DFT results

1. self-trapped holes (a peroxide at charge +2) in amorphous In-Ga-Zn oxide (In:Ga:Zn = 4:1:1), on atoms within a few Å of an O site at the top of the valence band, originally bonded to Ga at 1.83 Å, Zn at 1.94 Å, Zn at 2.10 Å, In at 2.17 Å: r²SCAN (remark: a learned potential made the glass; not checked against measurements, and a related check on crystals missed; one site in one model) E_c − ε(2+/0) 1.16 eV, ε(2+/0) − E_v 0.00 eV